- aluminium nitride (space group No. 186), ordered alloy with Sn substituting for 1 of 8 Al atoms, wurtzite-type, uncharged Al7SnN8 cell in space group P3m1, under pure shear stress along [-12-10] on (10-10), remaining stresses relaxed: r2SCAN (remark: run without spin, though a magnetic state lies lower at the highest stress) deformation energy (17.5% strain in shear) 96.3 meV atom⁻¹, deformation energy (21% strain in shear) 136.1 meV atom⁻¹, deformation energy (24.5% strain in shear) 179.0 meV atom⁻¹, deformation energy (26.2% strain in shear) 200.7 meV atom⁻¹, deformation energy (28% strain in shear) 222.1 meV atom⁻¹